Calculated properties

HfTa2Si6(001) surface in C222, no. 21
functional: DFT-r2SCAN
surface energy σ: 2.33 J m⁻²

CaRh3P2 in C2/m, no. 12
functional: DFT-r2SCAN
E_form: -1.01 eV/atom

B1 BeTe
functional: DFT-HSE06
V/N: 18.9 Å³ per atom

Cd8Sn4Ge4BiP15 in P1, no. 1
functional: r²SCANh
V/N: 24.4 Å³ per atom

Cs2PtC2 in P-3m1
functional: DFT-r2SCAN
density: 5.51 g/cm^3
ΔE vs. competing phases: -50 meV/atom
cohesive energy per atom: 4.63 eV/atom

Mn5B3(110) surface in I4/mcm, no. 140
functional: DFT-r2SCAN
r²SCAN adsorption energy E_ads of molecularly adsorbed H2O: -0.82 eV

Sr15RhGe16O48 in Fmm2, no. 42
functional: r²SCANh
remark: the magnetic order is undecided
net magnetization: 0.04 μB/atom

CuTaO3 in C2/m
functional: DFT-HSE06
net magnetization: 0.00 μB/atom